| Formula | Symmetry | System | Functional | Result |
|---|---|---|---|---|
| ordered Zr0.5Ti0.5Si | Pmn2_1, no. 31 | -0.8% biaxial strain in the (010) plane | PBE | lattice constant a 3.697 Å; lattice constant b 6.818 Å; lattice constant c 5.142 Å; density 5.003 g/cm³; mean distance to the nearest neighbour 2.532 Å; shortest distance from Zr to its first shell of neighbours 2.688 Å |
| BaSrO2 | R-3m | on the lattice of BaHgO2 | PBEsol | elastic constant C44 -64.81 GPa |